Calculated properties

We ran HSE06 on a sulfur atom occupying a phosphorus lattice site complexed with a missing indium atom (SP–VIn) in zinc-blende indium phosphide in F4̄3m (charge 0, spin 1, about Cs symmetry, nucleus: In with 4 P at 2.54 to 2.57 Å, 2.56 Å from the atom with the most spin, mean of 2 alike) (remark: the ground state is unsure; the isotropic part lacks core polarization) and found that its principal ¹¹⁵In hyperfine value (smallest in size) is -51.8 MHz, its principal ¹¹⁵In hyperfine value (middle in size) is -53.0 MHz and its principal ¹¹⁵In hyperfine value (largest in size) is -55.5 MHz.
We ran HSE06 on Cd on Ga's site next to In on Ga's site in wurtzite GaN in P63mc (charge 0, spin 1/2, about Cs symmetry, nucleus: In with 4 N at 2.10 to 2.11 Å, part of the defect, 5.15 Å from the atom with the most spin) (remark: the isotropic part lacks core polarization) and found that its principal ¹¹⁵In hyperfine value (smallest in size) is -63.4 MHz, its principal ¹¹⁵In hyperfine value (middle in size) is -79.4 MHz and its principal ¹¹⁵In hyperfine value (largest in size) is -79.7 MHz.
When Ga on In's site next to Mo on In's site in bixbyite In2O3 in Ia-3 (charge +1, spin 1, on the In site with 6 O at a mean 2.18 Å and the In site with 6 O at a mean 2.19 Å, about C1 symmetry, nucleus: In with 6 O at 2.13 to 2.27 Å, 3.33 Å from the atom with the most spin) is calculated with HSE06 (remark: the isotropic part lacks core polarization), the principal ¹¹⁵In hyperfine value (smallest in size) is 85.8 MHz, the principal ¹¹⁵In hyperfine value (middle in size) is 86.0 MHz and the principal ¹¹⁵In hyperfine value (largest in size) is 89.7 MHz.